Simulation summary

crystal & system & theory & remark & initial-state oxygen 1s core-electron binding energy minus its mean value in the film without defects [eV] & initial-state ΔBE(O 1s) vs. the same atom without the defect [eV] \\
\hline
amorphous In-Ga-Zn oxide (In:Ga:Zn = 1:3:2) & O atom (bonded to 1 Ga and 3 Zn; 2.65 Å from the defect) at interstitial H (charge -1; as H on metal; nearest metals Zn at 1.7 Å, Zn at 1.7 Å, Ga at 2.6 Å, Ga at 3.0 Å and Zn at 3.6 Å) & r²SCAN & not checked against measurements; a learned potential made the glass; usually not the lowest form at this charge; without the cell's charged background, about 0.2 eV higher per unit of positive charge; with the core hole its sign may differ & -0.64 & -0.29 \\
amorphous oxide with a metal composition of In:Ga:Zn = 2:3:1 & O atom (bonded to 1 In and 2 Ga; 3.24 Å from the defect) at an O vacancy (charge +2; the missing O was bonded to 1 In and 2 Ga; nearest metals In at 2.0 Å, Ga at 2.3 Å, Ga at 2.5 Å, Ga at 3.5 Å and Ga at 3.7 Å) & r²SCAN & not checked against measurements; a learned potential made the glass; includes a lasting rearrangement of the glass; without the cell's charged background, about 0.2 eV higher per unit of positive charge; with the core hole its sign may differ & 0.14 & -0.12 \\
a-Ga-Zn-O (cation ratio Ga:Zn = 2:1) & O atom (bonded to 1 Ga and 2 Zn; 2.99 Å from the defect) at an O vacancy holding one H (charge +1; as H on metal; the missing O was bonded to 2 Ga and 1 Zn; nearest metals Ga at 1.7 Å, Zn at 1.8 Å, Ga at 3.0 Å, Zn at 3.3 Å and Ga at 3.5 Å) & r²SCAN & not checked against measurements; a learned potential made the glass; without the cell's charged background, about 0.2 eV higher per unit of positive charge; with the core hole its sign may differ & -0.36 & 0.03 \\
a-In-Zn-O (cation ratio In:Zn = 5:1) & O atom (bonded to 4 In; 2.62 Å from the defect) at interstitial H (charge -1; as H on metal; nearest metals In at 1.9 Å, In at 1.9 Å, In at 3.1 Å, In at 3.3 Å and Zn at 3.4 Å) & r²SCAN & not checked against measurements; a learned potential made the glass; usually not the lowest form at this charge; without the cell's charged background, about 0.2 eV higher per unit of positive charge; with the core hole its sign may differ & -0.11 & -0.29 \\